{"compound": "the reaction CpH* → (Cp)* + H* on Si-terminated TaSi2(10-12)", "method": "harmonic transition-state theory on r²SCAN+rVV10//rev-vdW-DF2", "remark": "the same calculation in rev-vdW-DF2 missed its lab check on barriers; a much lower path may exist", "200 °C forward rate constant, log10(k/s⁻¹)": 2.6, "300 °C forward rate constant, log10(k/s⁻¹)": 4.6, "400 °C forward rate constant, log10(k/s⁻¹)": 6.1, "log10 of the site-normalized backward rate constant in s⁻¹ at unit coverages, 300 °C": 3.5, "base-10 logarithm of the reactive sticking coefficient at 300 °C": -1.0}
{"compound": "organosilicate glass (SiCOH) with CH3/Si = 1 (Si22C22O33H66 model)", "system": "reaction Si-CH3 + H2 → Si-H + CH4 of one molecule with one Si-CH3 bond, single typical site: bond length 1.84 Å, Si under attack with 3 O and 1 C neighbors, departing C with 3 H and 1 Si neighbors and angles to the bond of 111°, 111° and 111°", "method": "r²SCAN+rVV10", "remark": "this method missed its lab check on reaction energies; the glass is a bond-switching model", "reaction energy (relative to the gas-phase molecule and pristine glass, by-product in the gas phase, negative if exothermic) [eV]": -0.03}
{"compound": "rutile SnO2", "system": "nitrogen atom occupying an oxygen lattice site, charge 0, spin 1/2, about C2v symmetry, nucleus: O with 3 Sn at 2.05 to 2.08 Å, 3.21 Å from the atom with the most spin, mean of 2 alike", "method": "r²SCAN on HSE06 geometries", "remark": "in a test radical the isotropic part was over 25% off the all-electron value", "isotropic ¹⁷O HFCC [MHz]": 2.42, "b(¹⁷O) in A∥ = a + 2b [MHz]": 0.28}
{"compound": "a-Al2O3 with 7.2 F/nm²", "system": "ligand transfer F* + SiHCl(CH3)2 → Cl* + SiHF(CH3)2, which hands Cl to a top Al atom (originally bonded to 2 O and 2 F), 1.11 nm² surface cell", "method": "r²SCAN+rVV10", "remark": "not checked against measurements; one patch of a glass that a learned potential made; the surface is metastable, as it has a lower form", "binding energy of the reactant on the surface before reaction (negative if bound) [eV]": -0.88, "net reaction energy including product desorption, relative to the separated reactants [eV]": -0.16, "reaction energy before product desorption, relative to the separated reactants [eV]": -0.57, "desorption energy (E_des) of the gas-phase product [eV]": 0.41}
{"compound": "amorphous In-Ga-Zn oxide (In:Ga:Zn = 2:1:1)", "system": "O atom (bonded to 1 In and 2 Ga; 3.25 Å from the defect) at an O vacancy (charge 0; the missing O was bonded to 2 In and 1 Ga; nearest metals Ga at 1.6 Å, In at 1.7 Å, In at 2.2 Å, Zn at 3.8 Å and In at 3.9 Å)", "method": "LAK on r²SCAN geometries", "remark": "such values missed their lab check; a learned potential made the glass", "¹⁷O C_Q [MHz]": 4.22}
{"compound": "isolated Hg⁰–Hg⁰ atom pair", "system": "lowest-lying electronic state obtained", "method": "scalar-relativistic r²SCAN", "highest occupied molecular orbital (HOMO) energy at r = 2.8 Å [eV]": -5.93, "highest occupied molecular orbital (HOMO) energy at r = 3 Å [eV]": -6.12}
{"compound": "single Cu adatom on Ru(0001) with Co in a quarter of its top layer", "method": "transition-state theory on PBEsol", "remark": "not checked against measurements; the added element's arrangement is assumed", "rate constant k_hop(25 °C) per path, easiest direction [s⁻¹]": 9e+08, "rate constant k_hop(100 °C) per path, easiest direction [s⁻¹]": 4.3e+09, "rate constant k_hop(250 °C) per path, easiest direction [s⁻¹]": 2.5e+10, "rate constant k_hop(400 °C) per path, easiest direction [s⁻¹]": 6.7e+10}
{"compound": "CO adsorbed on Si(100)-(2×1), with one OH and one H on each dimer, and every OH on the same side of the row", "system": "coverage 0.85 per nm², reacted: its C on 2 Si, inserted into a surface bond, and in the surface 1 Si-Si bond opened", "method": "ωB97M-V//r²SCAN+rVV10", "remark": "not checked against measurements; other products may be lower", "reactive adsorption energy from the gas (negative if exothermic) [eV]": -0.10}